compound; symmetry; theory; volume [Å3/atom]
La3Sb2Te; P6_3/mmc, no. 194; DFT-r2SCAN; 35.3